| compound | space group | system | theory | remark | result |
|---|---|---|---|---|---|
| orthorhombic Ni3Ca2Ge2 | Pmma | r2SCAN structure, axes b < c < a | r2SCAN + spin-orbit coupling + Boltzmann transport with a constant mean free path | the same calculation in r2SCAN missed its lab check; so anisotropic that a polycrystal's value can lie far from the mean | ordinary Hall effect (OHE) coefficient in a weak a-axis magnetic field at 295 K (negative for electrons) -3.18 ×10⁻¹⁰ m³/C; normal Hall coefficient at 295 K (low field along b, negative for n-type conduction) 7.25 ×10⁻¹⁰ m³/C; low-field ordinary RH (295 K, H ∥ c) 2.33 ×10⁻¹⁰ m³/C; ordinary RH at 295 K (low-field limit, directional average, negative if electron-like) 2.13 ×10⁻¹⁰ m³/C |
| H-terminated Si(001)-(2×1) apart from the reaction site, with one subsurface C atom directly below the reaction site | - | reaction Cl* + H* → HCl(g) (recombinative desorption) at neighbouring atoms of two dimers in one row (Si-Cl and Si-H), 2.36 nm² cell | RPBE//r2SCAN+rVV10 | not checked against measurements | net reaction energy to the desorbed, separated products 2.77 eV; pre-desorption reaction energy (to adsorbed products) 2.79 eV; E_des of the gaseous product -0.03 eV |
| formation of [WO2(C3H2O4)(OH)2]²⁻(aq) and H⁺(aq) from [WO2(C3H2O4)(OH)(H2O)]⁻(aq) | - | ligand, in any protonation state: malonate | PBE0-D3(BJ)/SMD//B3LYP-D4 with no outer waters and a literature proton hydration energy | the same calculation in ωB97M-V/SMD missed its lab check; the method's mean absolute error on like measurements is 4.1 log units | pKa value at 25 °C 6.7 |
| trigonal Te | P3_121 | substitutional C | DD-RSH-CAM | a further charge may be stable; a charge may not be stable; this method missed its lab check | lowest value of q among the stable charge states -2 e |
| zincblende InP | F-43m | Ge replacing In | r2SCAN+rVV10 with HSE06 band edges + a hydrogenic model with r2SCAN's band mass | this method missed its lab check | (+/0) thermodynamic transition level above the valence band edge 1.41 eV; (+/0) thermodynamic transition level below the conduction band edge 0.01 eV |
| reaction Ru(cymene)* → Ru(cyclo[C(CH(CH2)(CH3))CHCHC(CH3)CHCH])* + H* on Ru(10-15) | - | cymene: p-cymene | harmonic transition-state theory on RPBE//rev-vdW-DF2 | - | log₁₀ of the forward rate constant kf (s⁻¹) at 200 °C 11.0; log₁₀ of the forward rate constant kf (s⁻¹) at 300 °C 11.3; log₁₀ of the forward rate constant kf (s⁻¹) at 400 °C 11.6; log10 kb (s⁻¹ per site, unit coverages) at 300 °C 7.2 |
| H adsorbed on Nb(110) | - | 1.6 H atoms/nm², most stable site | rev-vdW-DF2 | - | perpendicular height of hydrogen measured from the outermost atoms of the clean surface 1.08 Å; nearest-neighbor H–Nb distance 2.03 Å; q_Bader(H) -0.57 e |
| gas-phase reaction CH3CH2OH + SiCl(OSiH3)3 → HCl + Si(OSiH3)3(OCH2CH3) | - | second reactant: a molecular model of a chloride; surface modeled: silica | transition-state theory with Eckart tunneling on r2SCAN-D4//ωB97X-D3(BJ) | not checked against measurements | log₁₀ of the second-order rate constant (cm³ molecule⁻¹ s⁻¹) in the infinite-pressure limit at 100 °C -24.0; log₁₀ of the second-order rate constant (cm³ molecule⁻¹ s⁻¹) in the infinite-pressure limit at 200 °C -22.5; log₁₀ of the second-order rate constant (cm³ molecule⁻¹ s⁻¹) in the infinite-pressure limit at 300 °C -21.4; log₁₀ of the second-order rate constant (cm³ molecule⁻¹ s⁻¹) in the infinite-pressure limit at 400 °C -20.6 |
| monoclinic ZrO2, space group P21/c, doped with magnesium (3.12% of cation sites) and containing 1.56% compensating oxygen vacancies | - | clamped to the polar phase's (001) plane at 0% biaxial strain, in its own lowest orientation, one quasi-random Zr31MgO63 cell | r2SCAN+rVV10 | not checked against measurements | shortest axis of the pseudocubic unit cell 5.059 Å; intermediate axis length of the pseudocubic unit cell 5.261 Å; long-axis lattice parameter of the pseudocubic cell 5.287 Å |
| bare Ir(111) | - | surface Ir atom (bonded to 9 Ir, and to C of the adsorbate; 0.1 Å above the adsorbate-free surface's top heavy atom; one of 3 alike) beside intact adsorbed Pt(MeCp)Me3, coverage 0.98 per nm² | r2SCAN+rVV10 | - | shortest Ir–Ir bond length 2.69 Å; maximum bond distance r_max(Ir–Ir) 2.80 Å; iridium–carbon bond distance to the adsorbate 2.15 Å |
| H_i near the interfaces of HfO2 with a SiO2 interlayer on Si(001) | - | 0.2 Å into the amorphous SiO2 from interface 1, the upper (001) face of Si against SiO2, bonded to 2 Si at charge +1, bonded to 1 Si at charge -1 | hybrid DFT (HSE06) | one site in one model | net spin moment of the cell at charge -1 0.00 Bohr magnetons; minimum bond length at the H atom (H–Si bond), charge state -1 1.527 Å; atomic charge of H in the intrinsic atomic orbital basis, charge state -1 -0.19 e |
| interstitial H in amorphous In-Ga-Zn oxide (In:Ga:Zn = 2:2:1) | - | 168-atom sample no. 4 | DD-PBE0 + transition-state theory with r2SCAN prefactors | a learned potential made the glass; the activation energy is too high, to judge by measurements | log10 of the defect diffusivity in cm²/s, charge +1, 100 °C -18.4; log10 of the defect diffusivity in cm²/s, charge +1, 200 °C -15.0; log10 of the defect diffusivity in cm²/s, charge +1, 300 °C -12.8; log10 of the defect diffusivity in cm²/s, charge +1, 400 °C -11.3 |
| the transition state of the gas-phase reaction Ru(cyclo[CHCHCHCHN])(EtCp) + Si(NH2)4 → Ru(EtCp)(NH2) + Si(NH2)3(cyclo[NCHCHCHCH]) | - | singlet path, step 1 of 2; second reactant: a molecular model of an amino group; surface modeled: silicon nitride | ωB97X-D3(BJ) | - | separation of the silicon and nitrogen atoms between which the reaction forms a bond 3.48 Å; silicon-nitrogen bond order from Mayer analysis for the bond that the reaction forms 0.00 |
| regular As-As bond with added F near the interface of Al2O3 on As-terminated In0.5Ga0.5As(001) | - | 1.2 Å into the In0.5Ga0.5As from interface 1, the upper As-terminated (001) face of In0.5Ga0.5As against Al2O3 | HISS | one site in one model; shallow levels aren't counted; the passivant doesn't stay bonded at the defect; includes a wider rearrangement of the stack | stable charge state at the VBM of In0.5Ga0.5As 0.00 e; stable defect charge state at EF = EC of In0.5Ga0.5As -1 e |
| O vacancy with 2 added H atoms near the amorphous Al2O3/amorphous InGa3Zn2O8 interface | - | 5.2 Å into the amorphous Al2O3 from interface 1 | HISS | one site in one model; the passivant doesn't stay bonded at the defect; the same calculation in HSE06 missed its lab check | thermodynamic charge-state transition energy (+4/+2) measured from the valence band top of amorphous InGa3Zn2O8 2.90 eV |
| amorphous phase of InGaZnO4 (3 K/ps quench) | - | O atom (bonded to 2 In, 1 Ga and 1 Zn; to 1 In, 1 Ga and 1 Zn without the defect; 2.65 Å from the defect) at an O vacancy holding one H (charge -1; as H on metal; the missing O was bonded to 1 In, 1 Ga and 2 Zn; nearest metals Ga at 1.2 Å, Ga at 1.7 Å, Ga at 2.8 Å, Zn at 3.0 Å and In at 3.3 Å) | DFT (r2SCAN) | such values missed their lab check; a learned potential made the glass; it may ionize in a larger cell; metals trap two of the electrons, and in HSE06 such forms are almost never as stable as charge +1 | ¹⁷O quadrupolar coupling constant C_Q -2.89 MHz; EFG asymmetry parameter η 0.78 |
| third transition state in the aqueous oxidation of the Si-Sb bond of SiH2(OH)-SbH2 (a cluster model of antimony-doped silicon) by H2O2 | - | 3 further explicit waters, etchant at 1 mol/L, multistep oxidation; at this point: Sb-O forms, O-O breaks and H transfer | ωB97M-V/SMD//B3LYP-D4 | - | q_IAO(central Si) 1.38 e; q_IAO(leaving Sb) -0.43 e |
| monolayer WSe2 on a polar monolayer of α-In2Se3-type Ga2Se3 | - | 2×2 on √3×√3 cells, rotated by 30°, the polar layer strained to fit, the polar layer's dipole away from WSe2, which lies on its sixfold side | r2SCAN+rVV10 | not checked against measurements | valence band maximum relative to the vacuum above (at K in the supercell's folded zone) -5.352 eV; contribution of layer 1 from the bottom to the valence band maximum 0.00 %; contribution of layer 2 from the bottom to the valence band maximum 100 %; conduction band minimum at the supercell Γ point relative to the vacuum level above -4.914 eV; contribution of layer 1 from the bottom to the conduction band minimum 93 %; contribution of layer 2 from the bottom to the conduction band minimum 7 % |
| freestanding HfO2 thin film with (111) surfaces and 5 cation layers derived from the cubic P-43m structure | - | at +1.5% biaxial strain, bare, held to its symmetry | r2SCAN+rVV10 | not checked against measurements; keeps its phase only while its symmetry is held | E_surf (mean of both faces, relative to the equally strained crystal) 1.61 J m-2; energy above the unstrained bulk P21/c phase 625.0 meV per cation; E_rel with respect to the lowest minimum located for this film 57 meV per cation; vacuum-level shift on going from the negatively to the positively polarised face 0.05 eV |
| hydroxylated α-Al2O3(0001) surface (15.3 bridging OH nm⁻²) | - | reaction O-H* + O-SiCl3* → (O)2SiCl2* + HCl (later ligand exchange; following O-H* + SiCl4 → O-SiCl3* + HCl; the grafted Si is bonded to one O of the surface), 1.37 nm² cell | r2SCAN+rVV10 | not checked against measurements | net reaction energy to the desorbed, separated products 0.91 eV; reaction energy including product desorption, at the best site found 0.60 eV; pre-desorption reaction energy (to adsorbed products) 0.38 eV; E_des of the gaseous product 0.54 eV |
| ruthenium–lead neutral-atom pair in isolation | - | lowest electronic state found, the interaction energy over the bare nuclei's repulsion | scalar-relativistic r2SCAN | not checked against measurements | screening function of the repulsive pair potential at 0.4 Å 0.0624; screening function of the repulsive pair potential at 0.45 Å 0.0490; screening function of the repulsive pair potential at 0.5 Å 0.0392; screening function of the repulsive pair potential at 0.6 Å 0.0261; screening function of the repulsive pair potential at 0.7 Å 0.0176; screening function of the repulsive pair potential at 0.8 Å 0.0119 |
| SiH3(NEt2) adsorbed on bare Rh(111) | - | coverage 1.01 per nm², reacted: split into SiC4H10N (on Rh) and 3 × H (on Rh), 3 Si-H bonds opened | vdW-DF2 | - | shortest adsorbate–surface Si–Rh distance 2.32 Å |
| amorphous In-Ga-Zn oxide (In:Ga:Zn = 4:2:3) | - | O atom (bonded to 3 In; 2.82 Å from the defect) at an O vacancy holding one H (charge +1; as H on metal; the missing O was bonded to 2 In and 1 Ga; nearest metals Ga at 1.6 Å, In at 2.1 Å, In at 2.9 Å, In at 3.1 Å and Ga at 3.2 Å) | HSE06 on r2SCAN geometries | such values missed their lab check; a learned potential made the glass | ¹⁷O quadrupolar coupling constant C_Q 4.76 MHz |
| amorphous oxide of In and Ga in the atomic ratio 3:1 | - | In atom (bonded to 5 O; to 6 O without the defect; 2.97 Å from the defect) at an O vacancy holding one H (charge +1; as H on metal; the missing O was bonded to 4 In; nearest metals In at 2.1 Å, In at 2.2 Å, In at 2.3 Å, In at 3.0 Å and Ga at 3.3 Å) | HSE06 on r2SCAN geometries | such values missed their lab check, which had only other elements; a learned potential made the glass; the sign means little, as η is near 1 | QCC C_Q for In-115 293 MHz |